Simulation summary

r2SCAN+rVV10 predicts that a C atom (bonded to 3 H and C; one of 2 alike) of intact adsorbed AlMe2(OiPr) on non-crystalline InGaZnO4 carrying 6.9 OH per nm² of surface (surface concentration Γ = 0.86 nm⁻²) (remark: one small patch, and a learned potential made the glass; the surface is metastable, as it has a lower form; a bond of the surface opens) has a bond length C-H of 1.09 Å, a bond length C-C of 1.51 Å and a height above the adsorbate-free surface's top heavy atom of 1.6 Å.
r2SCAN+rVV10 gives a C atom (bonded to H, 2 C and Co, and to Ti of the surface; C-C 1.45 Å, C-Co 2.00 Å, C-surface Ti 2.45 Å) of intact adsorbed CoCp2 on bare C54-TiSi2(001) (coverage 0.64 per nm²) (remark: the thin slab distorts; the surface is metastable, as it has a lower form; partly dissociated, with a bond stretched by over 18%) a bond length C-H of 1.11 Å and a height above the adsorbate-free surface's top heavy atom of 2.4 Å.
r2SCAN+rVV10 gives a C atom (in CH4Cl2HfN; bonded to 3 H and N) of the adsorbed product of the step O-HfCl3* + MeNH2 → O-HfCl2(NHMe)* + HCl (earlier: HfCl4 binds at O-H and loses Cl as HCl) on SiO2(101) (α-cristobalite, single SiOH: 4.9 nm⁻²) (surface concentration Γ = 0.61 nm⁻²) (remark: the product may have lower forms) a bond length C-H of 1.09 Å, a bond length C-N of 1.47 Å and a height above the adsorbate-free surface's top heavy atom of 1.2 Å.
r2SCAN+rVV10 predicts that a C atom (bonded to 3 H and Si; one of 3 alike) of intact adsorbed trimethyl(pyrrolidino)silane on Ru(0001) (clean surface) (surface concentration Γ = 0.99 nm⁻²) has a bond length C-H of 1.09 Å, a bond length C-Si of 1.88 Å and a height above the adsorbate-free surface's top heavy atom of 5.2 Å.
r2SCAN+rVV10 predicts that a C atom (in C2H6Si; bonded to 3 H and Si; one of 2 alike) of reacted SiHMe3 (split into C2H6Si (on Ru), H (on Ru) and CH3 (on Ru)) on bare (110) face of RuAl (surface concentration Γ = 1.00 nm⁻²) (remark: other products may be lower) has a bond length C-H of 1.09 Å, a bond length C-Si of 1.89 Å and a height above the adsorbate-free surface's top heavy atom of 3.3 Å.
r2SCAN+rVV10 gives a C atom (in C6H6N; bonded to H and 2 C, and to Cu of the surface) of the adsorbed product of the step aniline → NHPh* + H* (aniline dissociates at a bond to H) on Cu(111) (clean surface) (surface concentration Γ = 1.14 nm⁻²) (remark: the product may have lower forms) a bond length C-H of 1.09 Å, a shortest bond length C-C of 1.40 Å, a longest bond length C-C of 1.41 Å, a bond length C-Cu (to the surface) of 2.39 Å and a height above the adsorbate-free surface's top heavy atom of 2.3 Å.
r2SCAN+rVV10 predicts that a C atom (in C9H24HfN3; bonded to 3 H and C; one of 3 alike) of the adsorbed product of the step Si-H* + Hf(NEtMe)4 → Si-Hf(NEtMe)3* + HNEtMe on hydrogen-passivated Si(100)-2×1 surface with a single H on every dimer atom (surface concentration Γ = 0.85 nm⁻²) (remark: the product may have lower forms) has a bond length C-H of 1.09 Å, a bond length C-C of 1.53 Å and a height above the adsorbate-free surface's top heavy atom of 5.4 Å.
r2SCAN+rVV10 gives a C atom (bonded to H and 2 C, and to Mo of the surface; C-C 1.44 to 1.47 Å, C-surface Mo 2.46 Å) of intact adsorbed thiophene on Mo(110) (clean surface) (surface concentration Γ = 0.89 nm⁻²) (remark: at best metastable, as a reacted form is lower) a bond length C-H of 1.09 Å and a height above the adsorbate-free surface's top heavy atom of 2.1 Å.
r2SCAN+rVV10 gives a C atom (bonded to H and 2 O) of intact adsorbed HCOOH on Rh(111) (clean surface) (surface concentration Γ = 1.01 nm⁻²) (remark: at best metastable, as a reacted form is lower) a bond length C-H of 1.09 Å, a shortest bond length C-O of 1.23 Å, a longest bond length C-O of 1.30 Å and a height above the adsorbate-free surface's top heavy atom of 3.1 Å.
r2SCAN+rVV10 predicts that a C atom (in C2H6Si; bonded to 3 H and Si) of the adsorbed product of the step SiMe3* → SiMe2* + Me* (earlier: SiMe3(NMe2) dissociates at its bond to NMe2) on W(110) (clean surface) (surface concentration Γ = 0.88 nm⁻²) (remark: the product may have lower forms) has a bond length C-H of 1.09 Å, a bond length C-Si of 1.89 Å and a height above the adsorbate-free surface's top heavy atom of 3.6 Å.
r2SCAN+rVV10 predicts that a C atom (in C3H7ClSi; bonded to 2 H, C and Si) of reacted Si(nPr)Cl3 (split into C3H7ClSi (on Co) and 2 × Cl (on Co)) on Co(0001) (clean surface) (surface concentration Γ = 1.19 nm⁻²) (remark: other products may be lower) has a bond length C-H of 1.10 Å, a bond length C-C of 1.53 Å, a bond length C-Si of 1.87 Å and a height above the adsorbate-free surface's top heavy atom of 3.4 Å.
r2SCAN+rVV10 gives a C atom (in C2H5; bonded to 2 H and C, and to Al of the surface) of reacted ZnEt2 (split into C2H5Zn (on O) and C2H5 (on Al)) on non-crystalline Al2O3 carrying 7.2 OH per nm² of surface (surface concentration Γ = 0.45 nm⁻²) (remark: one small patch, and a learned potential made the glass; the surface is metastable, as it has a lower form; other products may be lower) a bond length C-H of 1.10 Å, a bond length C-C of 1.53 Å, a bond length C-Al (to the surface) of 1.98 Å and a height above the adsorbate-free surface's top heavy atom of 0.4 Å.